Computed values

4H-SiC:N (P63mc, 1.56% of Si sites, [N] = 7.6×10²⁰ cm⁻³) (periodic array of neutral dopants, site beside 4 C (quasi-cubic), at the undoped r2SCAN lattice, site symmetry m, no spin-orbit coupling) was studied in HSE06 on r2SCAN geometries (remark: not checked against measurements; another form is close in energy, and other methods may prefer it), where its shift on doping of the lowest level into which the conduction band edge splits (majority spin) equals -0.074 eV, its spectral weight of the lowest level into which the conduction band edge splits (majority spin) equals 24 %, its shift on doping of the second-lowest level into which the conduction band edge splits (majority spin) equals 0.041 eV and its spectral weight of the second-lowest level into which the conduction band edge splits (majority spin) equals 64 %. Within PBE0-D3(BJ), the gas-phase reaction Y(MeCp)3 + H2O → Y(MeCp)2(OH) + MeCpH (remark: not checked against measurements) is found to have a reaction enthalpy at 298 K of 19.1 kJ/mol and a reaction entropy at 298 K and 1 bar of 71 J/(mol K). a free-standing (001) slab of polar orthorhombic (Pca21) ZrO2 with 6 cation layers (polar axis c, at +3% biaxial strain, bare, faces named by its polarization as cut) was studied in LDA on r2SCAN+rVV10 geometries (remark: not checked against measurements; the film left that phase as it relaxed, and what it became depends on the search), where its excess energy per surface area (mean of both faces, relative to the equally strained crystal) equals 1.314 J/m², its energy relative to the bulk monoclinic (P21/c) phase without strain equals 554.6 meV per cation and its vacuum level at the polarization's positive face minus that at its negative face equals -0.01 eV. Within HSE06 + one-dimensional multiphonon theory, Cu on Hf's site in monoclinic HfO2 (space group P21/c) (net spin 1 μB at charge 0 and 2 μB at charge -1, in a metastable form at charge -1) (remark: the same atoms are lower as another defect; the host also self-traps holes; near or past the s-wave limit, so it only shows fast capture; such values missed their lab check badly, and real capture can be far faster) is found to have a direct multiphonon capture cross-section at 300 K (hole capture at charge -1) of 1.6e-14 cm², a direct multiphonon capture cross-section at 150 K (hole capture at charge -1) of 3.1e-14 cm², a direct multiphonon capture cross-section at 450 K (hole capture at charge -1) of 1e-14 cm², a direct multiphonon capture coefficient at 300 K (hole capture at charge -1) of 1e-07 cm³/s and an activation energy of the capture cross-section near 300 K (hole capture at charge -1) of -0.03 eV. Within DFT (PBEsol), a 4-atom Ti cluster adsorbed on Si(111) whose top Si atoms each carry one CH3 (lowest form found, unreacted with the surface) (remark: the same calculation in r2SCAN+rVV10 missed its lab check; an atom lies within the surface; includes the cost of raising sunken adatoms to the surface; a much lower form may have been missed; rests on an intact structure that is metastable against reacting with the surface) is found to have a binding energy per atom against isolated adatoms (positive if bound) of -0.38 eV and an energy to detach one atom as an isolated adatom of 0.84 eV. Li5Ni3N3 (space group P-62m) was studied in r2SCAN meta-GGA, where its lattice constant a equals 6.475 Å and its lattice constant c equals 3.4421 Å. Within RPBE//rev-vdW-DF2, the reaction Ti(HI)(NH)I2* → Ti(NH)I2* + HI* on N/Ti-terminated TiN(100) (remark: the top lies below the separated reactants or products) is found to have an activation barrier from the adsorbed reactant of -0.06 eV. An O atom (bonded to 3 Ga; 3.73 Å from the defect) at interstitial H (charge -1; as a hydroxyl; nearest metals Ga at 2.4 Å, Zn at 2.5 Å, Ga at 2.5 Å, Zn at 2.7 Å and Zn at 2.8 Å) in a-InGaZnO4 (cooling rate 3 K/ps) was studied in r2SCAN meta-GGA (remark: such values missed their lab check; a learned potential made the glass; it may ionize in a larger cell; metals trap two of the electrons, and in HSE06 such forms are almost never as stable as charge +1; includes a lasting rearrangement of the glass), where its quadrupole coupling C_Q of ¹⁷O equals 5.26 MHz and its field-gradient asymmetry η equals 0.22.